DFT results

compound & symmetry & system & method & result \\
\hline
V$_{3}$Ba$_{2}$O$_{9}$ & P2$_{1}$, monoclinic & - & HSE06 hybrid DFT & calculated least direct gap 3.32 eV; density 4.49 g/cm³; energy above competing phases 3 meV/atom \\
CaPtAl6 & P4/mmm & - & r2SCAN meta-GGA & energy of formation -0.53 eV/atom \\
CrWV$_{2}$ & Immm, orthorhombic & - & r2SCAN meta-GGA & net moment 0.00 μB/atom \\
MoNb$_{5}$ & C2/m, monoclinic & (111) surface plane & r2SCAN meta-GGA & surface energy 2.61 J/m2 \\